When Ta3WIr4 (#47) is calculated with DFT (r2SCAN), the density of states N(E) averaged over approximately EF ± 0.4 eV is 0.596 states/eV per atom. When the GdFe2B2 (101) surface (#139) (t_film = 13.4 Å) is calculated with rev-vdW-DF2+U+SOC, the net magnetic moment μ is 1.82 Bohr magnetons per atom.